DFT results

Co (Fm-3m), step along [010] on the (100) surface, unreconstructed, one layer high, from the vicinal (301) surface with terraces 5.2 Å wide / DFT (PBEsol) (remark: the same calculation in r2SCAN+rVV10 missed its lab check) / formation energy per step-edge period 399 meV / E_step per unit length 115.3 meV/Å